DFT results

| Formula | System | Theory | Result |
|---|---|---|---|
| Ru(tmm) adsorbed on Ru(10-11) | tmm: trimethylenemethane | rev-vdW-DF2 | net Bader charge of the adsorbate -0.36 e; adsorption-induced work function change at a coverage of one adsorbate per 0.93 nm² -0.78 eV; highest-frequency harmonic mode of the adsorbate 3032 cm-1 |
| cyclo[CH2CHCHCHCHCH] adsorbed on Mo(111) | - | rev-vdW-DF2 | net Bader charge of the adsorbate -0.83 e; adsorption-induced work function change at a coverage of one adsorbate per 1.2 nm² -0.39 eV; highest-frequency harmonic mode of the adsorbate 3027 cm-1 |